Formula & Symmetry & Theory & Remark & Result \\
\hline
InLuSr$_{2}$ & #225 & PET-OMat-S (machine-learned potential) & - & elastic constant C11 24.74 GPa; elastic constant C12 25.25 GPa; elastic constant C44 25.09 GPa \\
K2AgTlF6 & Fm-3m & PET-OMat-S+D3(BJ) (machine-learned potential) & without LO-TO splitting & highest zone-center phonon 408 cm-1 \\